Calculated properties

When the transition state in the aqueous cleavage of the Ge-Si bond of Ge(SiH3)3-SiH3 (a cluster model of SiGe) by HF with H3O⁺ (3 further explicit waters, etchant at 1 mol/L, its parts already together, direct path with no adduct; at this point: Ge-F forms, Ge-Si breaks and 3 H transfers) is calculated with ωB97M-V/SMD//B3LYP-D4, the Wiberg bond index (WBI) for the Ge-Si bond to the departing group is 0.51, the charge of the central Ge in Knizia's intrinsic atomic orbital scheme is -0.12 e, the IAO partial charge of the leaving silicon atom is 0.53 e and the forming-bond Ge–F Wiberg index is 0.04.
We ran ωB97M-V/SMD//B3LYP-D4 on the second transition state in the aqueous oxidation of the Ge-Si bond of Ge(OH)-Si at a corner of a ten-atom cage cut from silicon and capped with H, as on a (111) face, with Si elsewhere (a cluster model of SiGe) by peracetic acid (3 further explicit waters, etchant at 1 mol/L, multistep oxidation; at this point: Ge-O forms, Ge-Si breaks and O-O breaks) and found that its Wiberg bond index (WBI) for the Ge-Si bond to the departing group is 0.70, its charge of the central Ge in Knizia's intrinsic atomic orbital scheme is 0.21 e, its IAO partial charge of the leaving silicon atom is 0.63 e and its forming-bond Ge–O Wiberg index is 0.15.
When the first activated complex in the rupture of the Ge-Si bond of the SiGe model cluster GeH₂(SiH₃)-SiH₃ by the combined action of HF and H₃O⁺ in aqueous medium (3 further explicit waters, etchant at 1 mol/L, its parts already together, dissociative path; at this point: Ge-Si breaks and 2 H transfers) is calculated with ωB97M-V/SMD//B3LYP-D4, the Wiberg bond index (WBI) for the Ge-Si bond to the departing group is 0.47, the charge of the central Ge in Knizia's intrinsic atomic orbital scheme is 0.27 e and the IAO partial charge of the leaving silicon atom is 0.63 e.
We ran ωB97M-V/SMD//B3LYP-D4 on TS2 for the aqueous HO₂⁻ oxidation of the Ge-Si bond in the Ge(SiH₃)(OH)₂-SiH₃ cluster model of SiGe (2 further explicit waters, etchant at 1 mol/L, multistep oxidation; at this point: Ge-Si breaks) and found that its Wiberg bond index (WBI) for the Ge-Si bond to the departing group is 0.32, its charge of the central Ge in Knizia's intrinsic atomic orbital scheme is 0.54 e and its IAO partial charge of the leaving silicon atom is 0.87 e.
When the first saddle point along the Ge–Si bond-breaking path for Ge(OH)F₂-SiH₃ (SiGe cluster model) + H2O in the aqueous phase (3 further explicit waters, in pure water, associative path; at this point: Ge-O forms and H transfer) is calculated with ωB97M-V/SMD//B3LYP-D4, the Wiberg bond index (WBI) for the Ge-Si bond to the departing group is 0.91, the charge of the central Ge in Knizia's intrinsic atomic orbital scheme is 1.41 e, the IAO partial charge of the leaving silicon atom is 0.41 e and the forming-bond Ge–O Wiberg index is 0.37.
When the first intermediate in the aqueous cleavage of the Ge-Si bond of GeH(OH)2-SiH3 (a cluster model of SiGe) by F⁻ with NH4⁺ (3 further explicit waters, etchant at 1 mol/L, its parts already together, associative path; at this point: adduct) is calculated with ωB97M-V/SMD//B3LYP-D4, the Wiberg bond index (WBI) for the Ge-Si bond to the departing group is 0.94, the charge of the central Ge in Knizia's intrinsic atomic orbital scheme is 1.03 e, the IAO partial charge of the leaving silicon atom is 0.40 e and the Ge-F WBO (newly formed bond) is 0.28.